Simulation summary

In-Ga-Zn oxide (amorphous, 1:1:2 metal atomic ratio), O atom (bonded to 1 In and 3 Zn; 3.02 Å from the defect) at an O vacancy holding one H (charge +1; as H on metal; the missing O was bonded to 2 In and 2 Zn; nearest metals Zn at 1.9 Å, In at 2.1 Å, In at 2.5 Å, Zn at 3.0 Å and Ga at 3.4 Å) by HSE06 on r²SCAN geometries (remark: such values missed their lab check; a learned potential made the glass; the sign means little, as η is near 1) -> nuclear quadrupole coupling constant C_Q of ¹⁷O -1.24 MHz
wurtzite GaN (P63mc), Mn on Ga's site next to a vacancy of Ga, net spin 5 μB at charge 0 and 4 μB at charge -1 by HISS (remark: the spin is unsure; such values missed their lab check) -> reorganisation energy λ for q = 0, starting at the q = -1 equilibrium geometry 0.70 eV, S (q = 0, from the q = -1 geometry) 17, energy of the effective phonon mode at charge 0, 1D configuration coordinate for the 0/-1 transition 37 meV, reorganisation energy λ for q = -1, starting at the q = 0 equilibrium geometry 0.74 eV, S (q = -1, from the q = 0 geometry) 17, energy of the effective phonon mode at charge -1, 1D configuration coordinate for the 0/-1 transition 39 meV